Simulation summary

Crystal; Space group; Method; Result
Sr2PbGe3Sb3As; Cm; r2SCAN meta-GGA; "average distance between Ge and its 6 nearest neighbours 3.082 Å; average distance between Pb and its 6 nearest neighbours 3.111 Å"
Sc6SiGe2Se3; C2/m; r2SCAN meta-GGA; "average distance between Ge and its 6 nearest neighbours 2.703 Å; average distance between Si and its 6 nearest neighbours 2.693 Å"
Sr2Ge4Sb3As; Cm, no. 8; r2SCAN meta-GGA; average distance between Ge and its 6 nearest neighbours 2.946 Å